Calculated properties

Q: What does GGA-PBEsol give for the (11-20) surface of CoPtNiAl in R3m (6.7 Å film)?
A: The calculated band gap E$_g$ is 0.00 eV.